| crystal | space group | case | functional | remark | result |
|---|---|---|---|---|---|
| non-crystalline CaMgSi2O6 | - | reaction Si-O + NH3 → Si-NH2 + H-O of one molecule with one Si-O bond, one scissile bond of 1.7 Å selected for a low-lying transition state, with 5 O around the target Si and 2 Si around the leaving O, whose other bond is at 126° to it | r2SCAN+rVV10 | not checked against measurements; a learned potential made the glass; other bonds change too; the search is unsure in glasses with a metal | energy of the molecule beside the bond before it reacts (relative to the free gas and the empty glass) 0.45 eV |
| amorphous indium gallium zinc oxide with an atomic ratio of In:Ga:Zn = 2:3:1 | - | Ga atom (bonded to 4 O; 3.60 Å from the defect) at an O vacancy (charge 0; the missing O was bonded to 3 In; nearest metals In at 1.4 Å, In at 2.1 Å, In at 2.2 Å, Ga at 3.1 Å and Zn at 3.3 Å) | r2SCAN | such values missed their lab check; a learned potential made the glass | quadrupole coupling C_Q of ⁷¹Ga -13.7 MHz; field-gradient asymmetry η 0.57 |
| luzonite Ga3AlAs4 | #215 | Bi substitutional on Ga, ordered phase of the alloy | r2SCAN with HSE06 band edges | spin-orbit coupling matters here, and is left out | transition level above valence band (+1/0) 0.79 eV; transition level below conduction band (+1/0) 0.88 eV |
| ML WS2 atop polar ML α-In2Se3 | - | √7×√7 on 2×2 cells, rotated by 19°, the polar layer strained to fit, the polar layer's dipole away from WS2, which lies on its sixfold side | r2SCAN+rVV10 | not checked against measurements | interlayer binding energy 14.99 meV/Å²; interlayer spacing between the facing atomic planes 3.350 Å; electrostatic potential step (vacuum above minus below) -1.099 V; electron transfer from the polar layer to WS2 -4.08 ×10¹² cm⁻² |
| tetragonal ZrSiO4 | #141 | Al–Y defect pair (Al(Si)–Y(Zr)), -1 charge state, S = 1/2, symmetry close to Cs | PBEsol on HSE06 geometries | - | net spin on all the Al atoms -0.01 electrons; net spin on all the O atoms 1.03 electrons; net spin on all the Si atoms 0.00 electrons; net spin on all the Y atoms 0.00 electrons; net spin on all the Zr atoms -0.02 electrons |
| one Mn adatom at the A step of Pd(111), the step with a square microfacet | - | - | transition-state theory on PBEsol | the same calculation in r2SCAN+rVV10 missed its lab check on barriers; the prefactor is assumed, and may be tenfold off | rate per path of descending the step by exchange (25 °C) 1.9e+07 s⁻¹; rate per path of descending the step by exchange (100 °C) 2e+08 s⁻¹; rate per path of descending the step by exchange (250 °C) 3e+09 s⁻¹; rate per path of descending the step by exchange (400 °C) 1.3e+10 s⁻¹ |
| Al(C2H5)Cl* → Al(C2H5)* + Cl* on the Al-terminated D0₂₃ ZrAl3(110) surface | - | - | RPBE//rev-vdW-DF2 | - | activation barrier from the adsorbed reactant 0.10 eV |
| 4H-SiC | P63mc | As on Si's site next to vanadium (V, which isn't a vacancy) on Si's site, 4H polytype, charge +1, spin 1/2, on the hexagonal site of Si and the quasi-cubic site of Si, about Cs symmetry, nucleus: Si with 4 C at 1.87 to 1.89 Å, 3.11 Å from the atom with the most spin, mean of 2 alike | r2SCAN on HSE06 geometries | - | net spin on the atom (in its Voronoi cell) 0.005 electrons |
| single Re atom adsorbed on a suspended 2H-WSe2 monolayer | - | - | HSE06 | the same atoms are lower as another defect; not checked against measurements | binding energy of the free neutral atom to the sheet (positive if bound) 0.74 eV |
| amorphous In-Ga mixed oxide with a molar In-to-Ga ratio of 2:1 | - | O atom (bonded to 4 In; 3.56 Å from the defect) at an O vacancy (charge +2; the missing O was bonded to 2 In and 1 Ga; nearest metals Ga at 2.0 Å, In at 2.0 Å, In at 2.5 Å, In at 3.4 Å and In at 3.4 Å) | LAK on r2SCAN geometries | such values missed their lab check; a learned potential made the glass | quadrupole coupling C_Q of ¹⁷O -2.63 MHz |
| Rh(111) slab, initially bare, with Br surface coverage of 1.3 atoms per square nanometre | - | reaction 1/2 Br2(g) → Br(surface), lateral cell area of 0.75 nm² | RPBE//r2SCAN+rVV10 | r2SCAN+rVV10 missed its lab check; its electronic state is in doubt; r2SCAN+rVV10's magnetism here may be an artefact | mean reaction energy (from zero up to this coverage) -1.58 eV |
| bare In0.5Ga0.5As(110) | - | surface In atom (bonded to 3 As, and to Br of the adsorbate; 0.3 Å below the adsorbate-free surface's top heavy atom) beside reacted HBr (split into Br (on In) and H (on As)), coverage 0.69 per nm² | PBEsol ΔSCF on r2SCAN+rVV10 geometries | its lab check passed, but had no case like this; the alloy is an ordered stand-in; its calibration, in a metal, may not carry over; other products may be lower | core-level In 3d5/2 binding energy (from the vacuum level of the adsorbate-free surface, calibrated to one measured line) 448.75 eV |